Crystal, Space group, Case, Method, Remark, Result
CoTb₃O₆, Cmc2₁, -, DFT-r2SCAN, -, shear modulus μ 59 GPa; Young's modulus (Y) 157 GPa
HfSn2O6, Pbcn, -, DFT-r2SCAN, -, r2SCAN-calculated ε_inf 4.21
Y₅Ge₂O₁₂, C2/m, (1 1 1̄) face, DFT-r2SCAN, -, surface formation energy 1.04 J/m^2
CoSm₂BaO₅, Immm, -, r2SCAN+U, 4f moments left out, highest magnetic moment on any atom 2.46 Bohr magnetons; saturation magnetisation μ_0M_s 0.00 T; FM stabilisation energy against the most favourable competing order -53 meV per magnetic atom